Compound & System & Method & Remark & Transition level above valence band of amorphous Al2O3 (+2/+1) [eV] \\
\hline
near-interfacial V_O in an amorphous Al2O3/SiO2 bilayer, both layers amorphous & 3.0 Å into the amorphous SiO2 from interface 2, at a site bonded to 2 Si & r2SCAN & one site in one model; a metastable level in HSE06; not converged with the cell's size; the same calculation in HSE06 missed its lab check & 1.44 \\